Calculations on Y2ScN3 in P-3m1 with HSE06 hybrid DFT yield a calculated least direct gap of 1.63 eV.